{"formula": "gaseous NbH4Cl", "xc": "ωB97X-D3(BJ)", "dipole moment [D]": 0.90}
{"formula": "gaseous Mn(C11H21Si2)2 (C11H21Si2 has SMILES C[Si](C)(C)c1cc[c-]([Si](C)(C)C)c1)", "case": "from the crystal with space group P21/c, 4 formula units per primitive cell", "xc": "rev-vdW-DF2", "dipole moment [D]": 0.92, "mean Mn-C bond length [Å]": 2.372}
{"formula": "gaseous WO(N(CH3)2)F3", "xc": "ωB97X-D3(BJ)", "dipole moment [D]": 5.59}
{"formula": "gaseous Ta(N(CH3)2)4(SiHCl2)", "xc": "ωB97X-D3(BJ)", "dipole moment [D]": 5.41}
{"formula": "gaseous RhH(SiH3)2(CO)3", "xc": "ωB97X-D3(BJ)", "dipole moment [D]": 2.39}
{"formula": "gaseous RuCl3I", "xc": "ωB97X-D3(BJ)", "remark": "a ground state's spin is unsure", "dipole moment [D]": 0.63}
{"formula": "gaseous Ti(NH2NH)(CH3)Cp2", "xc": "ωB97X-D3(BJ)", "dipole moment [D]": 1.54}
{"formula": "gaseous MoO2H(iPr-amd)", "case": "name: (N,N'-diisopropylacetamidinato)hydridodioxomolybdenum", "xc": "ωB97M-V without VV10//ωB97X-D3(BJ)", "dipole moment [D]": 6.92}
{"formula": "gaseous MoH(NHSi(OSiH3)3)(MeCp)(CO)(NO)", "xc": "ωB97X-D3(BJ)", "dipole moment [D]": 5.33}
{"formula": "gaseous Dy(C17H29)2(BH4) (C17H29 has SMILES CC(C)(C)c1cc(C(C)(C)C)[c-](C(C)(C)C)c1)", "case": "from the crystal with space group C2/c, 2 formula units per primitive cell", "xc": "rev-vdW-DF2", "dipole moment [D]": 3.82, "mean Dy-C bond length [Å]": 2.676, "mean Dy-B bond length [Å]": 2.672}
{"formula": "gaseous triplet PtH4F2", "xc": "ωB97X-D3(BJ)", "remark": "a species has a lower, rearranged form; a species is a high-lying triplet, not what would really form", "dipole moment [D]": 3.36}
{"formula": "gaseous Ta(CH3O)(CH3)3Cl", "xc": "ωB97X-D3(BJ)", "dipole moment [D]": 4.39}